SiMe3(NEt2) adsorbed on bare θ-TaN(0001), ending in Ta, molecularly adsorbed at 1.12 per nm² | rev-vdW-DF2 (remark: the surface is metastable, as it has a lower form; at best metastable, as a reacted form is lower in r2SCAN+rVV10) | shortest N(adsorbate)-Ta(surface) bond length: 2.57 Å
N₂O on unpassivated, bare Ta(110), molecularly adsorbed at 0.81 per nm² | rev-vdW-DF2 (remark: at best metastable, as a reacted form is lower in r2SCAN+rVV10) | shortest N(adsorbate)-Ta(surface) bond length: 2.08 Å